r2SCAN-D4//ωB97X-D3(BJ) gives gaseous CH2Cl2 (name: dichloromethane) (remark: not checked against measurements) an electron affinity (adiabatic, anion in loosely held pieces) of 0.79 eV and a vertical detachment energy of the anion (weakly bound fragments) of 3.57 eV.